1. a free-standing (-111) film of 6 cation layers cut from monoclinic (P21/c) HfO2, bare, doped with 2 Nd for Hf and 1 O vacancy per 44 Å² cell, dopants in the middle layers: PBEsol on r²SCAN+rVV10 geometries (remark: not checked against measurements) solution energy (taking up hexagonal Nd2O3 and giving off monoclinic HfO2) 0.898 eV per Nd, magnitude of the change on doping in the vacuum-level step 0.39 eV